DFT results

According to RPBE, Re_4 cluster on the clean distorted cubic TaN(100) surface (lowest form found, unreacted with the surface) (remark: the same calculation in r2SCAN+rVV10 missed its lab check; rests on an intact structure that is metastable against reacting with the surface; a soft, vacancy-free slab, unlike the real crystal) has a cluster binding energy per atom vs. separated adatoms on the surface (positive = bound) of 1.30 eV, a reaction energy for cluster(N) → cluster(N−1) + isolated adatom, all adsorbed of 2.15 eV, an energy per atom relative to the bulk metal of 2.24 eV, an energy released per atom on forming the adsorbed cluster from free gas-phase atoms (positive if exothermic) of 4.81 eV and a fragmentation energy into adsorbed clusters of 2 and 2 atoms of 2.45 eV.
At the r²SCAN level, an excess In atom in non-crystalline La2Si2O7 (charge +1, mean over cells) (remark: a learned potential made the glass) shows an In Bader charge, initial configuration of migration of 0.82 e, a net spin moment at the start of migration of 0.0 μ_B, a distance between In and the closest neighboring atom in the initial configuration for migration of 2.24 angstrom and a strain energy of the glass in the initial state of migration of 2.00 eV.
At the RPBE on r²SCAN geometries level, interstitial vanadium diffusion in Ti2AlC (space group P63/mmc, #194) (remark: not checked against measurements) shows an activation energy for migration within the (001) plane of 0.42 eV, an upper-bound activation energy for migration in three dimensions of 4.80 eV and a formation energy of the highest transition state for V migration, referenced to bulk V of 2.53 eV.
According to PW6B95-D3(BJ)//ωB97X-D3(BJ), the reaction of BCl(OCH3)2 with CH3OH to form B(OCH3)3 and HCl in the gas phase (remark: the same calculation in ωB97M-V missed its lab check on activation energies) has an enthalpy of the singlet transition state relative to the separated reactants at 298 K of 26.6 kJ/mol.
At the LDA level, an antiparallel bilayer of CdBr2 in AbC AcB stacking (sites lettered from the bottom, anions in capitals) (remark: not checked against measurements) shows a computed bandgap of 3.0 eV.
At the r²SCAN ΔSCF level, a Zn atom (neighbours O at 1.89, 1.91 and 1.99 Å; H at 1.81 Å; nearest metal Ga at 2.96 Å; 1.8 Å from the defect) at an O vacancy holding one H (charge +1; as H on metal; the missing O was bonded to 2 In and 2 Zn; nearest metals Zn at 2.0 Å, In at 2.1 Å, In at 2.4 Å, Zn at 2.5 Å and Zn at 3.5 Å) in amorphous oxide with a metal composition of In:Ga:Zn = 2:1:3 (remark: not checked against measurements; a learned potential made the glass; without the cell's charged background, about 0.2 eV higher per unit of positive charge) shows a Zn 2p core-level binding energy shift relative to the Zn average in the defect-free film of 0.59 eV.
At the LAK on r²SCAN geometries level, hexagonal wurtzite CdS (P6₃mc) containing 5.5×10²⁰ In per cm³ on Cd sites, 2.78% of them (periodic array of neutral dopants, at the undoped r2SCAN+rVV10 lattice, no spin-orbit coupling) (remark: not checked against measurements) shows a Fermi energy referenced to the CBM (RBA, dopant-free host, same electron density) of 0.887 eV and a rigid-band DOS at EF of the host at the same n-type carrier concentration of 1.3e+21 per eV per cm³.
According to optB88-vdW//rev-vdW-DF2, the bond scission of adsorbed SiHCl3 that gives SiHCl2* and Cl* on rhodium (100) (remark: the same calculation in rev-vdW-DF2 missed its lab check; it probably has a faster way to split; further bonds break past the saddle) has a forward activation barrier from the adsorbed reactant of 0.13 eV and an apparent activation energy relative to the gas-phase reactant of -0.57 eV.
According to RPBE//r²SCAN+rVV10, the reaction Sn (adatom) + In (top layer) → Sn (top layer) + In (adatom) (incorporation of an adatom) on clean InAs(110) (1.57 nm² cell) (remark: not checked against measurements) has an E_incorp (negative if energetically favourable) of -0.63 eV.
According to ωB97M-V//r²SCAN+rVV10, the reaction Ba(CO)* + 2 F* → Ba vacancy + BaF2(CO)(g) at a top Ba atom (originally bonded to 7 F) on BaF2(111) (1.48 nm² cell) (remark: not checked against measurements) has an energy change on desorption of the etch product of 6.14 eV.
At the rev-vdW-DF2 level, a 3-atom Au cluster on hydroxylated monoclinic HfO2(-111), with 2.3 terminal OH and 2.3 bridging OH per nm² (unreacted with the surface) (remark: the same calculation in r2SCAN+rVV10 missed its lab check) shows a heaped or upright form energy, taken relative to the flat-lying form of 0.57 eV.
According to r²SCAN, an O atom (bonded to 3 Ga; 3.64 Å from the defect) at an O vacancy (charge 0; the missing O was bonded to 3 Ga; nearest metals Ga at 1.6 Å, Ga at 1.7 Å, Ga at 2.3 Å, Ga at 3.2 Å and Ga at 3.3 Å) in amorphous Ga-Zn oxide (Ga:Zn = 5:1) (remark: such values missed their lab check; a learned potential made the glass; includes a lasting rearrangement of the glass) has a ¹⁷O NMR quadrupolar coupling parameter C_Q of 5.25 MHz and an asymmetry parameter η of the electric field gradient tensor of 0.38.
At the PBEsol on r²SCAN geometries level, gallium diffusion via vacancies in VN (space group P-6m2, #187) (on N's site, paired with a vacancy of N) (remark: the same calculation in r2SCAN missed its lab check; a structure wasn't relaxed in its final electronic state; an upper bound) shows an Ea for diffusion at constant cv of 2.72 eV.
At the rev-vdW-DF2 level, MoCl5* → MoCl4* + Cl* on Mo(321) already carrying 7.2 × 10¹⁴ CH3/cm² (1.11 nm² cell) (remark: this method missed its lab check on clean surfaces' barriers; the layer rearranges into a higher form than its reference, and a lower one may exist; the search may have missed a lower arrangement of the layer; the clean surface's value is doubtful) shows a change in apparent activation energy relative to the clean surface, both measured from the gas phase of 4.50 eV.
According to r²SCAN on HSE06 geometries, B on Si's site next to Mg on Si's site in 4H-SiC (space group P63mc) (4H polytype, charge -1, spin 1, on the quasi-cubic site of Si and the quasi-cubic site of Si, about C1 symmetry, nucleus: Si with 4 C at 1.87 to 1.91 Å, 1.89 Å from the atom with the most spin) (remark: the ground state is unsure) has a net unpaired spin inside the atomic Voronoi polyhedron of 0.008 electrons.
According to RPBE ΔSCF on r²SCAN+rVV10 geometries, a C atom (bonded to 3 H and C; one of 3 alike) of intact adsorbed NEt3 on clean (110) surface of tungsten (coverage 0.88 per nm²) (remark: its lab check passed, but had no case like this; the hole is probably overscreened in this small cell; a charge-transfer final state, so the main line may lie higher) has a C 1s core-level binding energy relative to EF (calibrated against one experimental peak) of 285.66 eV.